First-principles data

With GFN1-xTB (tight binding), we obtain for In3BP4 (Amm2, no. 38) an average volume per atom of 22.7 A^3/atom.

With DFT (r2SCAN), we obtain for Cu4AgAl5 (P4/mmm, no. 123) (-1.2% uniaxial strain along [110]) (remark: doubtful: the k-mesh, or the interpolation on it, may be too coarse) a cell parameter a of 2.799 angstrom, a c lattice constant of 17.50 angstrom, a minimum first-shell distance around Cu of 2.571 angstrom, a d_max from Cu to its first coordination shell of 2.799 angstrom and an average transverse strain of 0.398 %.